Simulation summary

r2SCAN run on ordered Zr0.5Ti2.5S4 in Cmmm, no. 65, under uniaxial strain of +3% in the [001] direction, other dimensions fixed finished: average nearest-neighbor distance = 2.471 angstrom, minimum first-shell distance around Ti = 2.436 angstrom, maximum first-shell Ti–neighbour separation r_max = 2.535 angstrom
PBEsol run on Ca2W2N5 in C2/m, no. 12, at the lattice parameters of Sr2W2N5 finished: average nearest-neighbor distance = 2.006 angstrom, avg. NN distance at the Ca site (5 neighbors) = 2.626 angstrom
PBEsol run on Ag2SrO2 in P-3m1, no. 164, at the lattice parameters of Na2SrO2 finished: average nearest-neighbor distance = 2.411 angstrom, avg. NN distance at the Ag site (7 neighbors) = 2.551 angstrom
HSE06 run on Mg3Hg2Zn3S8 in P3m1, no. 156, at the lattice parameters of Cd3Hg2Zn3S8 finished: average nearest-neighbor distance = 2.451 angstrom, avg. NN distance at the Mg site (4 neighbors) = 2.480 angstrom